a-InGaZnO₄ obtained at a quenching rate of 270 K ps⁻¹, O atom (bonded to 2 In and 1 Zn; 3.61 Å from the defect) at an O vacancy holding two H (charge 0; as two H on metals; the missing O was bonded to 2 In and 1 Ga; nearest metals Ga at 1.8 Å, In at 2.3 Å, Zn at 2.8 Å, In at 2.9 Å and Zn at 3.5 Å) by HSE06 on r2SCAN geometries (remark: such values missed their lab check; a learned potential made the glass; includes a lasting rearrangement of the glass) -> quadrupole coupling C_Q of ¹⁷O 4.42 MHz